Computed values

Crystal	Symmetry	System	Method	Remark	Result
HfC (hafnium carbide)	Fm3̄m, #225	zinc diffusion via vacancies, at a Hf lattice site with a paired Hf vacancy, rich limits bounded by the pure elements or by spontaneously forming vacancies, no competing compounds included	RPBE on r²SCAN geometries	the same calculation in r2SCAN missed its lab check; diffusion in real samples may be far faster	Q with thermal equilibrium vacancies (Hf-rich limit) 10.12 eV; Q with thermal equilibrium vacancies (C-rich limit) 9.00 eV
IrSi (iridium silicide)	Pnma, #62	ruthenium diffusion via vacancies, at an Ir lattice site with a paired Ir vacancy, cell axes ordered b < a < c, rich limits bounded by the pure elements or by spontaneously forming vacancies, no competing compounds included	optB86b-vdW on r²SCAN geometries	the same calculation in r2SCAN missed its lab check; an upper bound; diffusion in real samples may be far faster	Q with thermal equilibrium vacancies (Ir-rich limit) 4.20 eV; Q with thermal equilibrium vacancies (Si-rich limit) 2.91 eV
Al	Fm3̄m, #225	beryllium diffusion via vacancies, Al-site substitutional–vacancy pair, vacancy also on the Al site	optB86b-vdW on r²SCAN geometries	the same calculation in r2SCAN missed its lab check on differences between solutes	E_a for diffusion, equilibrium c_v 0.99 eV; activation energy of diffusion at a fixed vacancy concentration 0.46 eV
TiSi (titanium silicide)	Pnma, #62	gold diffusion via vacancies, on the Si site, paired with a V_Si, axes b < c < a, rich limits from the pure elements or spontaneous vacancy formation, competing phases ignored	r²SCAN	this method missed its lab check; diffusion in real samples may be far faster	Q with thermal equilibrium vacancies (Ti-rich limit) 4.24 eV; Q with thermal equilibrium vacancies (Si-rich limit) 5.85 eV
AuAl₂ intermetallic	Fm3̄m, #225	cobalt diffusion via vacancies, at an Al lattice site with a paired Al vacancy, rich limits bounded by the pure elements or by spontaneously forming vacancies, no competing compounds included	r²SCAN	this method missed its lab check; diffusion in real samples may be far faster	Q with thermal equilibrium vacancies (Au-rich limit) 1.98 eV; Q with thermal equilibrium vacancies (Al-rich limit) 2.70 eV
NiSi (nickel silicide)	Pnma, #62	scandium diffusion via vacancies, at a Ni lattice site with a paired Ni vacancy, cell axes ordered b < a < c, rich limits bounded by the pure elements or by spontaneously forming vacancies, no competing compounds included	RPBE on r²SCAN geometries	the same calculation in r2SCAN missed its lab check; an upper bound; diffusion in real samples may be far faster	Q with thermal equilibrium vacancies (Ni-rich limit) 3.19 eV; Q with thermal equilibrium vacancies (Si-rich limit) 2.26 eV
Hf	P63/mmc	Ag migration by the vacancy mechanism, on Hf's site, paired with a vacancy of Hf	r²SCAN	this method missed its lab check on differences between solutes	E_a for diffusion, equilibrium c_v 3.38 eV; activation energy of diffusion at a fixed vacancy concentration 0.85 eV
MoN	Pnma	Zr migration by the vacancy mechanism, on Mo's site, paired with a vacancy of Mo, axes b < c < a, rich limits set by the pure elements or spontaneous vacancies, ignoring other compounds	optB86b-vdW on r²SCAN geometries	the same calculation in r2SCAN missed its lab check; the perfect host can distort, which makes this less sure; a structure wasn't relaxed in its final electronic state; diffusion in real samples may be far faster	Q with thermal equilibrium vacancies (Mo-rich limit) 3.92 eV; Q with thermal equilibrium vacancies (N-rich limit) 2.84 eV